DFT results

[GGA-PBEsol] MnAu5 (space group Pmmn), NM calculation (remark: doubtful: it relaxed to a cell whose proportions differ from the given one's by over 8%): reflectance (589 nm) = 69.59 %, real refractive index (589 nm) = 2.738, k at 589 nm = 4.695, real refractive index (193 nm) = 1.465, k at 193 nm = 1.602
[r²SCAN] Nb4GaC2P (space group P-6m2), pressure: 1.5 GPa: reflectance (589 nm) = 48.28 %, real refractive index (589 nm) = 3.664, k at 589 nm = 2.566, real refractive index (193 nm) = 2.295, k at 193 nm = 2.374
[GGA-PBEsol] Pb2ZnSnS4 (space group Pmm2): reflectance (589 nm) = 44.61 %, real refractive index (589 nm) = 4.060, k at 589 nm = 1.927, real refractive index (193 nm) = 1.168, k at 193 nm = 1.836
[GGA-PBEsol] Fe5CoAl2 (space group Pbam): reflectance (589 nm) = 63.89 %, real refractive index (589 nm) = 2.994, k at 589 nm = 4.149, real refractive index (193 nm) = 1.578, k at 193 nm = 1.868
[HSE06] CaSbO3 (space group R-3), shear strain of +1.5% between the [11-20] and [0001] directions: reflectance (589 nm) = 14.52 %, real refractive index (589 nm) = 2.231, k at 589 nm = 0.000, real refractive index (193 nm) = 2.311, k at 193 nm = 0.735
[GGA-PBEsol] NiAs-type ScTe: reflectance (589 nm) = 28.95 %, real refractive index (589 nm) = 2.248, k at 589 nm = 1.451, real refractive index (193 nm) = 1.742, k at 193 nm = 2.277
[r²SCAN] V6AlGa (space group Amm2), in the Ta6AlGa lattice: reflectance (589 nm) = 56.16 %, real refractive index (589 nm) = 4.068, k at 589 nm = 3.382, real refractive index (193 nm) = 1.109, k at 193 nm = 2.429
[r²SCAN] Ti2TaVN2 (space group P4mm), (100) in-plane biaxial strain of -1.5%: reflectance (589 nm) = 54.17 %, real refractive index (589 nm) = 2.860, real refractive index (193 nm) = 1.739
[GGA-PBEsol] MoPt2Co (space group Cmcm), in the MoRh2Co lattice: reflectance (589 nm) = 63.37 %, real refractive index (589 nm) = 4.689, k at 589 nm = 4.340, real refractive index (193 nm) = 1.194, k at 193 nm = 2.399
[r²SCAN] YAgCuSn (space group F-43m), in the YAgCuPb lattice: reflectance (589 nm) = 61.22 %, real refractive index (589 nm) = 2.979, k at 589 nm = 3.859, real refractive index (193 nm) = 0.946, k at 193 nm = 2.043
[LAK] WSi2 (space group Pnma): reflectance (589 nm) = 42.19 %, real refractive index (589 nm) = 4.531, k at 589 nm = 0.871, real refractive index (193 nm) = 3.095, k at 193 nm = 3.519; vs experiment: WSi2 (C11b, I4/mmm): refractive index 3.369 (single crystal, at 400 nm, along c, reflectivity and ellipsometry)
[GGA-PBEsol] CsCl-type TiIr: reflectance (589 nm) = 43.76 %, k at 589 nm = 2.161, real refractive index (193 nm) = 1.098
[r²SCAN] Sr2Co2O5 (space group P4/mmm): reflectance (589 nm) = 29.53 %, real refractive index (589 nm) = 1.606, k at 589 nm = 1.525, real refractive index (193 nm) = 1.593, k at 193 nm = 0.594
[GGA-PBEsol] FePd2Mn5 (space group I4/mmm), at 1.5 GPa (remark: doubtful): reflectance (589 nm) = 71.55 %, real refractive index (589 nm) = 3.127, k at 589 nm = 5.189, real refractive index (193 nm) = 1.012, k at 193 nm = 2.135
[GGA-PBEsol] TiCoC2 (space group P4/nmm): reflectance (589 nm) = 55.89 %, real refractive index (589 nm) = 3.974, k at 589 nm = 3.361, real refractive index (193 nm) = 1.843, k at 193 nm = 2.221
[GGA-PBEsol] RuNiAu5Al (space group Pmm2), in the RuNiCu5Al lattice: reflectance (589 nm) = 60.40 %, real refractive index (589 nm) = 2.784, k at 589 nm = 3.715, real refractive index (193 nm) = 1.795, k at 193 nm = 1.611
[rMS-RPBEl] TiNb3S8 (space group P-3m1): reflectance (589 nm) = 38.59 %, real refractive index (589 nm) = 2.059, k at 589 nm = 2.014, real refractive index (193 nm) = 1.730, k at 193 nm = 2.098
[GGA-PBEsol] TaTi2Si3C6 (space group P3m1): reflectance (589 nm) = 39.33 %, real refractive index (589 nm) = 3.971, k at 589 nm = 1.212, real refractive index (193 nm) = 1.995, k at 193 nm = 1.742
[GGA-PBEsol] TiWNiAl5 (space group P2), under uniaxial strain of +3% in the [010] direction: reflectance (589 nm) = 46.94 %, real refractive index (589 nm) = 3.451, k at 589 nm = 2.491, real refractive index (193 nm) = 1.547, k at 193 nm = 2.876
[r²SCAN] Co3Pt2PdNi2 (space group Pmmm), +1.2% uniaxial strain along [001]: reflectance (589 nm) = 69.06 %, real refractive index (589 nm) = 2.655, k at 589 nm = 4.579, real refractive index (193 nm) = 1.155, k at 193 nm = 1.649
[GGA-PBEsol] Hf6CoGa2 (space group P-62m), pressure: 16 GPa: reflectance (589 nm) = 52.61 %, real refractive index (589 nm) = 3.491, real refractive index (193 nm) = 1.672
[HSE06+BSE] MgSiO3 post-perovskite (space group Cmcm), at 1.5 GPa: reflectance (589 nm) = 8.728 %, real refractive index (589 nm) = 1.839; vs experiment: MgSiO3 (phase not stated) at ambient pressure: refractive index 1.65 (at 589 nm)
[r²SCAN] ScPtNS (space group P4/mmm) (remark: doubtful: two programs disagree under PBEsol): reflectance (589 nm) = 52.52 %, k at 589 nm = 2.600
[r²SCAN+D3(BJ)] 3R-NbS2, pressure: 2 GPa: reflectance (589 nm) = 25.77 %, real refractive index (589 nm) = 3.026, k at 589 nm = 0.312, real refractive index (193 nm) = 1.945, k at 193 nm = 2.275